First-principles data

wurtzite zinc monoxide, Zn-site vacancy complexed with Cu on the Zn site, overall spin moment 4 μB when the defect charge is +1, 3 μB when it is 0 / DD-r2SCAN (remark: the spin is unsure) / mass-weighted displacement ΔQ between the charge states (+1/0): 2.78 amu^½ Å / largest displacement of an atom between the charge states (+1/0): 0.20 Å